Computed values

1. TiCo6Al5 (space group Cmmm), (0 1 0) slab, t_film = 18.1 Å: BLYP DOS within ~0.2 eV of E_F 0.584 states/eV per atom
2. Y3PtAl3Si2 (space group P-62m): DFT-PBEsol DOS within ~0.2 eV of E_F 0.393 states/eV per atom, Hill shear modulus 71.03 GPa, Young's modulus (Voigt–Reuss–Hill average) 174.5 GPa, single-crystal elastic constant C11 173.9 GPa, single-crystal elastic constant C12 67.79 GPa, single-crystal elastic constant C13 69.23 GPa
3. Fe3Si4 (space group C2/m): DFT-r2SCAN DOS within ~0.2 eV of E_F 0.485 states/eV per atom, spin polarization near the Fermi level -14.52 %, highest spin magnetic moment among all atomic sites 1.860 μB
4. NdCuAl3 (space group I4mm): DFT-PBEsol DOS within ~0.2 eV of E_F 1.257 states/eV per atom, spin polarization near the Fermi level 71.84 %, highest spin magnetic moment among all atomic sites 3.209 μB
5. SnAu, (110) surface slab, ca. 15 Å thick, outermost tin exchanged for indium: DFT (LDA) DOS within ~0.2 eV of E_F 0.393 states/eV per atom
6. Mg3PtPd2Ga3 (space group P-62m): TM (remark: doubtful) DOS within ~0.2 eV of E_F 0.293 states/eV per atom
7. SrAl (space group R-3m), (11-20) slab, t_film = 4.5 Å: DFT (LDA) DOS within ~0.2 eV of E_F 1.134 states/eV per atom
8. Cu8Sb, (110) surface slab, ca. 11 Å thick, outermost copper exchanged for silver: HISS DOS within ~0.2 eV of E_F 0.285 states/eV per atom
9. AuInSn (space group F-43m): DFT-HSE06 DOS within ~0.2 eV of E_F 0.295 states/eV per atom, Fermi velocity averaged over the Fermi surface 12.39 10⁵ m/s
10. Sr4Ca3, (110) film, about 10 Å thick ({110} on the underlying cubic axes), with Sc for the outermost Ca: DFT-PBEsol DOS within ~0.2 eV of E_F 2.260 states/eV per atom
11. BaPtAl2 (space group Cmcm): rev-vdW-DF2 DOS within ~0.2 eV of E_F 0.579 states/eV per atom
12. Sc2CoSiGe (space group C2/m): GAM DOS within ~0.2 eV of E_F 0.673 states/eV per atom
13. YPdNiIn, (110) surface slab, ca. 9 Å thick, outermost indium exchanged for thallium: DFT-PBEsol DOS within ~0.2 eV of E_F 0.590 states/eV per atom
14. Ru2BiO6 (space group P-31m), (11-20) surface, 7.8 Å film: DFT-HSE06 DOS within ~0.2 eV of E_F 0.217 states/eV per atom
15. Co4Ni (space group Immm): DFT-PBEsol DOS within ~0.2 eV of E_F 1.095 states/eV per atom, spin polarization near the Fermi level -72.20 %, highest spin magnetic moment among all atomic sites 1.683 μB
16. Mg6RhAg2 (space group P-3m1), (10-10) slab, t_film = 8.0 Å: r2SCAN+SOC (remark: doubtful) DOS within ~0.2 eV of E_F 0.454 states/eV per atom
17. TiV2, (110) surface slab, ca. 9 Å thick, outermost titanium exchanged for hafnium: DFT-r2SCAN DOS within ~0.2 eV of E_F 1.458 states/eV per atom
18. Ta2VMo3 (space group P4/mmm), (1 0 1) slab, t_film = 9.0 Å: DFT-r2SCAN DOS within ~0.2 eV of E_F 0.829 states/eV per atom
19. Mg2Sc2Pt3 (space group R-3m), (10-11) slab, t_film = 11.6 Å: r2SCAN+SOC DOS within ~0.2 eV of E_F 0.472 states/eV per atom
20. Mn4CuS8 (space group F-43m), (0 0 1) slab, t_film = 13.8 Å: DFT-PBEsol (remark: not the ground state; doubtful) DOS within ~0.2 eV of E_F 0.432 states/eV per atom, spin polarization near the Fermi level 13.92 %, highest spin magnetic moment among all atomic sites 1.925 μB
21. Rb2WBr6 (space group Fm-3m), (1 1 1) slab, t_film = 11.9 Å: DFT-r2SCAN DOS within ~0.2 eV of E_F 1.312 states/eV per atom
22. WIrRh (space group P21/m), (0 1 0) slab, t_film = 10.8 Å: mBEEF DOS within ~0.2 eV of E_F 0.993 states/eV per atom
23. Au4InSi (space group P-1), (1 0 0) slab, t_film = 4.5 Å: DFT-PBEsol (remark: doubtful) DOS within ~0.2 eV of E_F 0.373 states/eV per atom
24. YAuBi2, (101) film, about 8 Å thick ({112} on the underlying tetragonal axes), with Sb for the outermost Bi: DFT-PBEsol DOS within ~0.2 eV of E_F 0.470 states/eV per atom
25. Zr2InN (space group R-3m), (11-20) surface, 4.9 Å film: r2SCAN+SOC DOS within ~0.2 eV of E_F 0.491 states/eV per atom
26. TiMo3 (space group Cmmm), (0 1 0) slab, t_film = 4.5 Å: DFT-r2SCAN (remark: doubtful) DOS within ~0.2 eV of E_F 1.197 states/eV per atom
27. Pd3InSn2 (space group Cmcm), (1 0 0) slab, t_film = 12.2 Å: DFT-HSE06 DOS within ~0.2 eV of E_F 0.394 states/eV per atom
28. InGaNAs (space group Cm): rev-vdW-DF2 DOS within ~0.2 eV of E_F 0.135 states/eV per atom
29. Pu2Rh2In (space group P4/mbm), (1 0 0) slab, t_film = 3.7 Å: DFT-r2SCAN DOS within ~0.2 eV of E_F 1.094 states/eV per atom, spin polarization near the Fermi level 50.68 %, highest spin magnetic moment among all atomic sites 4.842 μB
30. YNi2SiP (space group I4mm): DFT-r2SCAN DOS within ~0.2 eV of E_F 0.402 states/eV per atom
31. ordered HfSb0.25As0.25P0.5 (space group P-6m2), (11-20) slab, t_film = 3.7 Å: DFT-PBEsol DOS within ~0.2 eV of E_F 0.532 states/eV per atom
32. VNiGe (space group P21/m), (0 0 1) slab, t_film = 6.7 Å: DFT-PBEsol DOS within ~0.2 eV of E_F 0.664 states/eV per atom